Calculated properties

Crystal  Case  Functional  Remark  Result
thermal ALD of TiSi2 on Si-terminated C49-TiSi2(021) (axes a < c < b) from Ti(CH3)2Cp2, then SiH4, then H2  doses: 10 Pa for 2 s then 100 Pa for 10 s then 100 Pa for 10 s, with 5 s purges  a mean-field microkinetic model on optB88-vdW//rev-vdW-DF2 (worse than guessing on published processes)  this model missed its lab check; the model has no sink for the precursor's carbon, so any that stays limits growth; no growth of TiSi2, with solid SiC favoured; that may be false, as this functional puts deposition too far uphill  net GPC (Si, 400 °C) 0.025 atoms/nm²; net GPC (Ti, 400 °C) 0.013 atoms/nm²
thermal ALD of ZrSi$_2$ onto the Si-terminated ZrSi$_2$(021) substrate (c < a < b axis convention) from ZrI$_4$, then SiH$_3$CH$_3$  doses: 10 Pa for 2 s then 100 Pa for 10 s, with 5 s purges  a mean-field microkinetic model on RPBE//rev-vdW-DF2 (worse than guessing on published processes)  this model missed its lab check; saturation is unsure, as dense layers rebuild the surface; no growth of ZrSi2; that may be false, as this functional puts deposition too far uphill  net GPC (Si, 100 °C) 0.00 atoms/nm²; net GPC (Zr, 100 °C) 0.00 atoms/nm²; net GPC (Si, 200 °C) 0.00 atoms/nm²; net GPC (Zr, 200 °C) 0.00 atoms/nm²
thermal ALD of Ti5Si3 on Si/Ti-terminated Ti5Si3(0001) from Ti(CH3)2Cp2, then SiH2I2  doses: 10 Pa for 2 s then 100 Pa for 10 s, with 5 s purges  a mean-field microkinetic model on optB88-vdW//rev-vdW-DF2 (worse than guessing on published processes)  this model missed its lab check; the model has no sink for the precursor's carbon, so any that stays limits growth; no growth of Ti5Si3; that may be false, as this functional puts deposition too far uphill  net GPC (Si, 100 °C) 0.00 atoms/nm²; net GPC (Ti, 100 °C) 0.00 atoms/nm²
thermal ALD of TaSi2 on Si-terminated TaSi2(10-12) from TaH3Cp2, then SiH3Cl  doses: 10 Pa for 2 s then 100 Pa for 10 s, with 5 s purges  a mean-field microkinetic model on RPBE//rev-vdW-DF2 (worse than guessing on published processes)  this model missed its lab check; the model has no sink for the precursor's carbon, so any that stays limits growth; saturation is unsure, as dense layers rebuild the surface; no growth of TaSi2; that may be false, as this functional puts deposition too far uphill  net GPC (Si, 100 °C) 0.00 atoms/nm²; net GPC (Ta, 100 °C) 0.00 atoms/nm²; net GPC (Si, 200 °C) 0.00 atoms/nm²; net GPC (Ta, 200 °C) 0.00 atoms/nm²; net GPC (Si, 300 °C) 0.00 atoms/nm²; net GPC (Ta, 300 °C) 0.00 atoms/nm²